Within PBE, a (001) slab of Zr2ScC3 (I4/mmm) (6.9 Å slab) is found to have a DOS near E_F (about ±0.2 eV) of 0.487 states/eV per atom.